Calculated properties

Calculations on Sc2SiGeSe6 (R3, No. 146) (-3% (0001) biaxial strain) with r²SCAN+D3(BJ) yield an a-axis length of 6.330 Å, a lattice parameter c of 20.29 Å, a theoretical density of 4.703 g/cm³, a mean nearest-neighbour distance of 2.377 Å, a minimum first-shell distance around Sc of 2.696 Å and a longest Sc–neighbour distance in the first coordination sphere of 2.730 Å.
Calculations on NiBi2 (C2/m, No. 12) with HISS yield an average volume per atom of 23.3 Å^3/atom.